{"formula": "BiGaNi2O6", "sg": "R3", "xc": "LDA", "mean density of states in a window of roughly ±0.2 eV centred on E_F [states/eV per atom]": 0.405, "near-E_F spin polarization [%]": -28.59, "maximum site-projected spin moment [μB]": 0.958}
{"formula": "B6LaPt12", "sg": "R-3m", "xc": "PBEsol", "elastic tensor component C33 [GPa]": 296.1, "elastic tensor component C44 [GPa]": 68.13, "Hill-averaged Poisson ratio": 0.336, "longitudinal acoustic velocity (polycrystalline average) [km/s]": 3.870, "polycrystalline transverse sound velocity [km/s]": 1.923, "Debye temperature from elastic constants [K]": 268.2}
{"formula": "Al4AsGa2P5", "sg": "P3m1", "xc": "PBEsol", "computed band gap [eV]": 1.19}
{"formula": "Cr3Si-type Mo3Si", "case": "-1.5% uniaxial strain parallel to [001]", "xc": "PET-OMAD-S (machine-learned potential)", "energy relative to the unstrained structure [meV per atom]": 4.491, "uniaxial stress σ (positive in tension) [GPa]": -6.824}
{"formula": "cotunnite-type SnCl2", "sg": "Pnma", "case": "started as Pnma", "xc": "vdW-DF-cx", "computed band gap [eV]": 3.07, "observed": "band gap 3.9 eV"}
{"formula": "Br2Cl4Cs2Te", "sg": "I4/mmm", "xc": "PBEsol", "lowest Γ-point phonon frequency excluding acoustic modes (imaginary reported as negative) [cm-1]": 28.98, "direction-averaged optical dielectric constant": 3.655, "long-wavelength refractive index n_∞ averaged over polarisation directions": 1.912, "n_e − n_o": 0.098}
{"formula": "Ir9MnV2", "sg": "P4/mmm", "xc": "HSEsol", "remark": "not the ground state", "mean density of states in a window of roughly ±0.4 eV centred on E_F [states/eV per atom]": 0.468, "near-E_F spin polarization [%]": 24.94, "maximum site-projected spin moment [μB]": 4.025}
{"formula": "GaNiPdRh", "sg": "F-43m", "case": "biaxial ε_∥ = +2%, (001) plane", "xc": "TM", "computed band gap [eV]": 0.00}